Formula, System, Functional, Remark, Result
the gas-phase reaction Si(CH3)2(N(CH3)2)2 + SiH(OSiH3)3 → SiH(CH3)2(N(CH3)2) + Si(OSiH3)3(N(CH3)2), second reactant: a molecular model of a hydride; surface modeled: silica, ωB97M-V//ωB97X-D3(BJ), not checked against measurements, "heat of reaction ΔH at 298 K -6.6 kJ mol⁻¹; ΔG_rxn (100 °C, 1 bar) -15.2 kJ mol⁻¹; ΔG_rxn (200 °C, 1 bar) -17.4 kJ mol⁻¹; ΔG_rxn (300 °C, 1 bar) -19.5 kJ mol⁻¹; ΔG_rxn (400 °C, 1 bar) -21.7 kJ mol⁻¹"
gas-phase reaction SiH3CH3 → SiHCH3 + H2, -, ωB97M-V//PBE0-D3(BJ) in PySCF, not checked against measurements, ΔH_rxn at 298 K 233.7 kJ mol⁻¹
the gas-phase reaction RhF3 + H2 → RhHF2 + HF, -, PBE0-D3(BJ), not checked against measurements, "heat of reaction at 298 K (ΔH, negative if exothermic) -91.3 kJ mol⁻¹; ΔS_rxn at 298 K and 1 bar 18 J/(mol K)"
gas-phase ligand exchange Ir(hfac)(CO)2 + AlH3 → IrH(CO)2 + AlH2(hfac), hfac: hexafluoroacetylacetonate, ωB97M-V//ωB97X-D3(BJ), not checked against measurements, "heat of reaction ΔH at 298 K -56.3 kJ mol⁻¹; ΔG_rxn (100 °C, 1 bar) -71.8 kJ mol⁻¹; ΔG_rxn (200 °C, 1 bar) -76.5 kJ mol⁻¹; ΔG_rxn (300 °C, 1 bar) -81.3 kJ mol⁻¹; ΔG_rxn (400 °C, 1 bar) -86.3 kJ mol⁻¹"
gas-phase reaction AsH2Br → AsH + HBr, -, PBE0-D3(BJ), not checked against measurements, "heat of reaction at 298 K (ΔH, negative if exothermic) 188.6 kJ mol⁻¹; ΔS_rxn at 298 K and 1 bar 126 J/(mol K)"
the gas-phase reaction SiH3OH → SiH2OH + H, -, optB88-vdW//PBE0-D3(BJ), not checked against measurements, ΔH_rxn at 298 K 374.6 kJ mol⁻¹
gas-phase reaction iPr-dad → CH3CH(CH3)NCHCHNH + CH3CHCH2, "iPr-dad: 1,4-diisopropyl-1,4-diazabutadiene", RPBE//PBE0-D3(BJ), not checked against measurements, ΔH_rxn at 298 K 62.5 kJ mol⁻¹
gas-phase reaction ZnHMe → Zn + CH4, -, ωB97M-V//PBE0-D3(BJ), not checked against measurements, "heat of reaction at 298 K (ΔH, negative if exothermic) -34.9 kJ mol⁻¹; reaction free energy at 298 K and 1 bar -63 kJ mol⁻¹; reaction free energy at 500 K and 1 bar -82 kJ mol⁻¹; reaction free energy at 700 K and 1 bar -100 kJ mol⁻¹"
gas-phase reaction As(NHMe)3 → AsH(NHMe)2 + HN=CH2, -, CCSD(T)//PBE0-D3(BJ), not checked against measurements, "heat of reaction at 298 K (ΔH, negative if exothermic) 109.7 kJ mol⁻¹"
gas-phase reaction Hf(vinyl)Cl3 → HfHCl3 + C2H2, -, ωB97M-V//PBE0-D3(BJ), not checked against measurements, "heat of reaction at 298 K (ΔH, negative if exothermic) 190.0 kJ mol⁻¹; reaction free energy at 298 K and 1 bar 151 kJ mol⁻¹; reaction free energy at 500 K and 1 bar 123 kJ mol⁻¹; reaction free energy at 700 K and 1 bar 94 kJ mol⁻¹"
WO2Cl2 + BH3 → WH(O)2Cl + BH2Cl (gas-phase ligand exchange), -, CCSD(T)//ωB97X-D3(BJ), not checked against measurements, heat of reaction ΔH at 298 K 29.1 kJ mol⁻¹
gas-phase reaction BMe2(OiPr) → BHMe2 + Me2CO, -, ωB97M-V//PBE0-D3(BJ), not checked against measurements, "heat of reaction at 298 K (ΔH, negative if exothermic) 193.1 kJ mol⁻¹; reaction free energy at 298 K and 1 bar 139 kJ mol⁻¹; reaction free energy at 500 K and 1 bar 101 kJ mol⁻¹; reaction free energy at 700 K and 1 bar 65 kJ mol⁻¹"
the gas-phase reaction Rh(MeCp)(chd) → Rh(MeCp) + chd, "chd: 1,3-cyclohexadiene", rev-vdW-DF2//PBE0-D3(BJ), not checked against measurements, ΔH_rxn at 298 K 357.3 kJ mol⁻¹
gas-phase reaction La(OiPr)3 → LaH(OiPr)2 + Me2CO, -, CCSD(T)//PBE0-D3(BJ), not checked against measurements, "heat of reaction at 298 K (ΔH, negative if exothermic) 233.3 kJ mol⁻¹"
gas-phase silyl group transfer between MoBr4 and SiH4 producing Mo(SiH3)Br3 and HBr, -, ωB97M-V//ωB97X-D3(BJ), not checked against measurements, "heat of reaction ΔH at 298 K 84.8 kJ mol⁻¹; ΔG_rxn (100 °C, 1 bar) 77.8 kJ mol⁻¹; ΔG_rxn (200 °C, 1 bar) 75.5 kJ mol⁻¹; ΔG_rxn (300 °C, 1 bar) 73.1 kJ mol⁻¹; ΔG_rxn (400 °C, 1 bar) 70.4 kJ mol⁻¹"
the gas-phase reaction Sn(NEtMe)4 + NH3 → Sn(NH2)(NEtMe)3 + HNEtMe, -, ωB97M(2)//PBE0-D3(BJ), not checked against measurements, "heat of reaction at 298 K (ΔH, negative if exothermic) -0.2 kJ mol⁻¹"
gas-phase silylation Ru(CH3)Cp(CO)2 + SiH4 → Ru(SiH3)Cp(CO)2 + CH4, -, PW6B95-D3(BJ)//ωB97X-D3(BJ), not checked against measurements, heat of reaction ΔH at 298 K -132.3 kJ mol⁻¹
gas-phase reaction BMe2(NMe2) → BHMe2 + MeN=CH2, -, PBE0-D3(BJ), not checked against measurements, "heat of reaction at 298 K (ΔH, negative if exothermic) 238.7 kJ mol⁻¹; ΔS_rxn at 298 K and 1 bar 177 J/(mol K)"
gas-phase silyl group transfer between Ni(CH2CHCH2)2 and Si2H6 producing Ni(CH2CHCH2)(SiH3) and SiH3CH2CHCH2, -, CCSD(T)//ωB97X-D3(BJ), not checked against measurements; a large T1 diagnostic, heat of reaction ΔH at 298 K 122.2 kJ mol⁻¹
gas-phase reaction HfCp(NMe2)3 + HF → HfF(NMe2)3 + CpH, -, r2SCAN-D4//PBE0-D3(BJ), not checked against measurements, "heat of reaction at 298 K (ΔH, negative if exothermic) -48.4 kJ mol⁻¹"
gas-phase oxidative addition Ir(EtCp) + NH3 → IrH(EtCp)(NH2), -, ωB97M-V//ωB97X-D3(BJ), this method missed its lab check on transition metals' reaction enthalpies; strong spin-orbit coupling is left out, "heat of reaction ΔH at 298 K -293.6 kJ mol⁻¹; ΔG_rxn (100 °C, 1 bar) -227.7 kJ mol⁻¹; ΔG_rxn (200 °C, 1 bar) -209.8 kJ mol⁻¹; ΔG_rxn (300 °C, 1 bar) -192.0 kJ mol⁻¹; ΔG_rxn (400 °C, 1 bar) -174.4 kJ mol⁻¹"
formation of RuHI(CO)4 from Ru(CO)4 and HI by gas-phase oxidative addition, -, r2SCAN-D4//ωB97X-D3(BJ), the same calculation in ωB97M-V missed its lab check on transition metals' reaction enthalpies, heat of reaction ΔH at 298 K -168.6 kJ mol⁻¹
gas-phase reaction Zr(OtBu)4 + NH3 → Zr(NH2)(OtBu)3 + tBuOH, -, r2SCAN-D4//PBE0-D3(BJ), not checked against measurements, "heat of reaction at 298 K (ΔH, negative if exothermic) 82.6 kJ mol⁻¹"
gas-phase reaction HfCp2Me2 + HF → HfCpMe2F + CpH, -, r2SCAN-D4//PBE0-D3(BJ), not checked against measurements, "heat of reaction at 298 K (ΔH, negative if exothermic) -38.9 kJ mol⁻¹"